1. Ag2As2Se5 (space group C2/m, monoclinic): HSE06 hybrid DFT theoretical energy gap 0.00 eV
2. GaSc2Ge2 (space group Immm, orthorhombic): r2SCAN meta-GGA avg. Im ε_inter for λ from 800 to 2500 nm 29
3. SnZrScC (space group P63mc, hexagonal): r2SCAN meta-GGA shear modulus G 80.8 GPa, Young's modulus E 197 GPa, transverse contraction ratio 0.22, density 6.11 g/cc, hydrostatic bulk modulus 117 GPa, universal anisotropy index A^U 0.04
4. Ni7Dy3B2 (space group P63/mmc, hexagonal): r2SCAN meta-GGA (remark: metallic, and in good metals electrons carry most of the heat) B/G ratio 2.01, longitudinal acoustic velocity 5.06 km s⁻¹, transverse sound velocity 2.77 km s⁻¹, vm 3.08 km s⁻¹, Debye temperature θD 391 K, κ_min 1.1 W m-1 K-1
5. SnCdGeO5 (space group C2/c, monoclinic): r2SCAN meta-GGA principal component of the electric field gradient at the cadmium site 16.8 ×10²¹ V/m², quadrupole asymmetry parameter for cadmium 0.69, principal component of the electric field gradient at the tin site -11.5 ×10²¹ V/m², quadrupole asymmetry parameter for tin 0.25, principal component of the electric field gradient at the germanium site -2.87 ×10²¹ V/m², quadrupole asymmetry parameter for germanium 0.90
6. Cu5LaP3 (space group Cmcm, orthorhombic): r2SCAN meta-GGA first-neighbor distance r(Cu–P) 2.28 Å, first-neighbor distance r(Cu–Cu) 2.43 Å, first-neighbor distance r(La–P) 3.02 Å
7. Sn4AuPd2 (space group C2/m, monoclinic): r2SCAN meta-GGA Re εr at 633 nm wavelength -13, imaginary relative permittivity (2nk) at 633 nm 25
8. InAsSe3S (space group P1, triclinic): HSE06 hybrid DFT theoretical energy gap 1.94 eV
9. TaFe2Ir (space group P4/mmm), 193Ir Mössbauer spectrum: r2SCAN meta-GGA δIS (Ir, rel. to Ir metal) 1.35 mm/s
10. C13H15FN2O3 (space group P-1, triclinic): r2SCAN+rVV10 average Bader charge of C 0.22 e, average Bader charge of H 0.06 e, average Bader charge of O -0.73 e, average Bader charge of N -0.45 e, average Bader charge of F -0.68 e
11. SmTbNBr3 (space group C2/m): r2SCAN+rVV10 shifted to the HSE06 gap static index of refraction (electronic only) 2.09, ε∞ 4.36, refractive index at 589 nm 2.16, Δn (long-wavelength limit) 0.062, optical birefringence at 589 nm 0.073, Abbe value 21
12. ZnScVO4 (space group C2/m): HSE06 hybrid DFT theoretical direct gap Eg^dir 2.88 eV
13. NpCeNa2N4 (space group P2/m, monoclinic): r2SCAN meta-GGA unsigned on-site spin magnetic moment (Np, w/ SOC) 0.99 Bohr magnetons
14. UCs3S4 (space group Cmmm, orthorhombic): HSE06 hybrid DFT theoretical energy gap 2.18 eV
15. MnSO4 (space group P-1): r2SCAN+U conduction-band density-of-states effective mass 0.79 mₑ, electron effective density of states (Nc) at 300 K 1.8e+19 per cm³, CB1–CB2 separation within the CBM spin channel 0.70 eV, energy distance to the bottom of the conduction band of opposite spin 0.47 eV, hole effective mass mh* 3.7 mₑ, hole DOS effective mass 3.1 mₑ
16. VK2CsCl6 (space group R3, rhombohedral): r2SCAN+U+rVV10 me* in the ab plane 22 mₑ, electron effective mass along c 32 mₑ